Si-I, Sn_{Si}–Niᵢ complex, charge +1, spin 1/2, about Cs symmetry, nucleus: Si with 1 Ni at 2.26 Å and 4 Si at 2.34 to 2.47 Å, 2.26 Å from the atom with the most spin by HSE06 (remark: sensitive to the k-mesh; the isotropic part lacks core polarization) -> principal ²⁹Si hyperfine value (smallest in size) 0.94 MHz, principal ²⁹Si hyperfine value (middle in size) 1.33 MHz, principal ²⁹Si hyperfine value (largest in size) -34.3 MHz